Crystal & System & Theory & Remark & Result \\
\hline
a free-standing (001) film of 6 cation layers cut from polar orthorhombic (Pca21) Hf0.5Zr0.5O2 & polar axis c, Hf and Zr in alternate planes, with 1 × (O added as a peroxide) on each face per 26 Å² cell, faces named by its polarization as cut & one-shot HSE06 on r²SCAN+rVV10 orbitals and geometries & not checked against measurements; the film left that phase as it relaxed, and what it became depends on the search; rough, as the bare film leaves this phase & energy to add oxygen from O2 to the adsorbate-free film as peroxide, per added atom (negative if downhill) 0.311 eV \\
freestanding ZrO2 membrane with (010) faces and 6 cation layers, derived from the polar oIII polymorph (Pca2_1) & polar axis c, with 1 × (O replaced by 2 F) on each face per 27 Å² cell & r²SCAN on r²SCAN+rVV10 geometries & not checked against measurements; the bare film is only metastable & E_sub per substitution of 2 F for one O on the pristine slab, using HF and producing H2O (negative when energetically favoured) -2.604 eV \\
freestanding HfO2 membrane with (010) faces and 6 cation layers, derived from the polar oIII polymorph (Pca2_1) & polar axis c, with 2 × (O added as a peroxide) on each face per 26 Å² cell & r²SCAN+rVV10 & not checked against measurements; the bare film is only metastable & energy to add oxygen from O2 to the adsorbate-free film as peroxide, per added atom (negative if downhill) 0.027 eV; change in ionization potential relative to the bare film (from the bulk VBM, averaged over both surfaces) 1.05 eV \\